DFT results

HISS run on (110)-oriented SrAsH surface (space group P2₁/m, #11), 6.3 Å slab finished: theoretical band gap = 2.3 eV
HSE06 run on Ta₅Mo₂, slab model of the (0001) surface, film thickness ~13 Å, {111}-oriented with respect to the parent cubic axes, W in place of the outermost Ta finished: theoretical band gap = 0.0 eV
r2SCAN run on (010)-oriented Rb₅H₃Cl₂ surface (space group C2/m, #12), 4.3 Å slab (remark: doubtful: the cells may differ in a second way, such as a distortion that only some of them made, so their differences needn't come from the stated change) finished: theoretical band gap = 3.4 eV
LDA run on Ag2CdSiSTe3 (space group P1) (remark: doubtful: the gap is so narrow that the bands may be crossed or inverted) finished: theoretical band gap = 0.1 eV
HISS run on Mg₃RhAg₂ (space group P3̄m1, #164) finished: theoretical band gap = 0.0 eV
r2SCAN run on Mg₂Rh₂Si (space group P4/mbm, #127) finished: theoretical band gap = 0.0 eV
HSE06 run on Hf2In5, (100) film, about 10 Å thick, with Zn for the outermost In finished: theoretical band gap = 0.0 eV
HSE06 run on La₃SO₃ (space group R3̄, #148) finished: theoretical band gap = 0.9 eV
HSE06 run on ScAu₈Ga₂ (space group C2/m, #12) finished: theoretical band gap = 0.0 eV
PBEsol run on YNiAu (space group P2₁/c, #14) finished: theoretical band gap = 0.0 eV
PBEsol run on Ta₁₂Cr (space group R3̄m, #166) finished: theoretical band gap = 0.0 eV
HSE06 run on (010)-oriented BaMnF₄ surface (space group Cmc2₁, #36), 22.6 Å slab (remark: not the ground state; doubtful: two programs disagree under PBEsol) finished: theoretical band gap = 4.3 eV